At the r2SCAN with spin–orbit coupling level, p-type carriers in Ca-Ga compound CaGa2 (P63/mmc, No. 194) (remark: The undoped crystal's own electrons and holes change the coefficient by 10 μV/K or more up to 10²⁰ per cm³ at 300 K, up to 10²⁰ at 600 K and up to 10²¹ at 900 K, and the second set's often at heavier doping and lower temperature too. Those values, of which some even have their sign reversed, hang on the overlap, and on giving electrons and holes the same relaxation time. r2SCAN can close a real gap. HSE06 gives these bands no gap) shows a S (900 K, doping 1e+18 cm⁻³) of -36 μV K⁻¹, a S (900 K, doping 1e+19 cm⁻³) of -36 μV K⁻¹, a S (900 K, doping 1e+20 cm⁻³) of -31 μV K⁻¹ and a S (900 K, doping 1e+21 cm⁻³) of 27 μV K⁻¹. According to r2SCAN meta-GGA, Ba2Ti11O24 (barium titanium oxide) (P1, No. 1) has a static dielectric constant ε_0 of 48.5. According to r2SCAN meta-GGA, Ba(N3)Cl (P21/m, No. 11) has a gravimetric heat capacity at constant volume (298 K) of 0.446 kJ/(kg K). According to r2SCAN+U and HSE06, Cu3Fe4V6O24 (copper iron vanadium oxide) (P1, No. 1) (remark: signs depend on the cell's orientation) has a piezoelectric charge coefficient d11 of -0.7 pC/N, a piezoelectric charge coefficient d12 of 0.1 pC/N, a piezoelectric charge coefficient d13 of 0.5 pC/N, a piezoelectric charge coefficient d14 of 0.7 pC/N, a piezoelectric charge coefficient d15 of -0.6 pC/N and a piezoelectric charge coefficient d16 of -0.6 pC/N. At the HSE06 with spin–orbit coupling level, ReGaSi (rhenium gallium silicide) (P4/nmm, No. 129) shows a ratio of electrical conductivity to relaxation time at 300 K without doping of 1.6e-05 ×10¹⁸ per Ω m s, a ratio of electrical conductivity to relaxation time at 600 K without doping of 0.021 ×10¹⁸ per Ω m s and a ratio of electrical conductivity to relaxation time at 900 K without doping of 0.28 ×10¹⁸ per Ω m s. At the r2SCAN+U level, AgNiF6 (silver nickel fluoride) (P21/c, No. 14) shows a F_vib including zero-point energy at 50 K of 52 meV/atom, a F_vib including zero-point energy at 100 K of 50 meV/atom, a F_vib including zero-point energy at 200 K of 39 meV/atom, a F_vib including zero-point energy at 298 K of 19 meV/atom, a F_vib including zero-point energy at 600 K of -81 meV/atom and a F_vib including zero-point energy at 1000 K of -270 meV/atom. At the r2SCAN+rVV10 level, LaInTe2 (lanthanum indium telluride) (Amm2, No. 38) (for T = 300 K) shows a third- to second-order force ratio F_3/F_2 in percent at classical thermal displacements of 18, a 100 × τ_4ph⁻¹/τ_total⁻¹ for heat-carrying modes of 21 and a percentage contribution of tunneling to thermal conductivity of 7. According to r2SCAN meta-GGA, γ′-Cu3Al has a percentage lattice strain Δa/a at 1% volume dilatation of 0.32, a Δb/b (%) per 1% ΔV/V of 0.33 and a percent change in lattice parameter c per 1% change in volume of 0.35. At the r2SCAN meta-GGA level, SmIrIn2 (Cmcm) shows a TCR at 300 K of 0.34 % per K, a ρ(77 K) of 7.3 uOhm cm, a 300 K resistivity of a 8 nm line along the most conductive of the three axes of 43 uOhm cm, a current-weighted carrier mean free path ℓ (300 K) of 4.8 nm, a transport relaxation time τ_tr (Drude model, 300 K) of 8.3 fs and an electronic thermal conductivity from the Wiedemann–Franz law at 300 K of 21 W m-1 K-1. According to r2SCAN meta-GGA, Pb2TeO5 (C2/c) has a √⟨u_a²⟩ of O at 298 K of 0.113 Å, a root-mean-square displacement of oxygen atoms along b at 298 K of 0.107 Å and an rms vibrational amplitude of oxygen in the c direction at 298 K of 0.099 Å. According to HSE06 hybrid DFT, Lu2Ge2O7 (P41212) has an electronic contribution to the dielectric constant of 3.38, a refractive index (RI) of 1.84, an optical birefringence of 0.009, a normal-incidence reflectance below the band gap of 0.087 and a clamped-ion polarisability of 14.6 Å³ per formula unit. At the r2SCAN meta-GGA level, Co5PtS8 (cobalt platinum sulfide) (F-43m, No. 216) (for T = 600 K) shows a phonon frequency at which cumulative κ_lat reaches 50% of the total of 50 cm⁻¹ and a phonon frequency at which cumulative κ_lat reaches 90% of the total of 190 cm⁻¹. According to r2SCAN meta-GGA, Ti2Sn3O10 (titanium tin oxide) (Cmm2, No. 35) (for T = 600 K) has a phonon frequency at which cumulative κ_lat reaches 50% of the total of 98 cm⁻¹ and a phonon frequency at which cumulative κ_lat reaches 90% of the total of 270 cm⁻¹. According to r2SCAN+rVV10 and r2SCAN, AgAlTeS (Cc, No. 9) has a Fröhlich polaron constant α of conduction electrons of 0.346, an electron polaron binding energy of 12 meV, an electron polaron mass of 0.19 m₀, a hole–LO-phonon Fröhlich coupling α_h of 0.603, a polaron binding energy E_p (holes) of 21 meV and a polaronic hole mass of 0.50 m₀. According to r2SCAN+U, double perovskite Ca2FeOsO6 (for T = 300 K) has a κ_L,a of 5.4 W m-1 K-1, a κ_lat (b axis) of 5.1 W m-1 K-1 and a lattice part of the thermal conductivity along c of 5.8 W m-1 K-1. At the r2SCAN meta-GGA level, Lu3TaO7 (Cmcm) (remark: has imaginary modes; without LO-TO splitting) shows a highest optical phonon frequency at Γ of 962 cm⁻¹.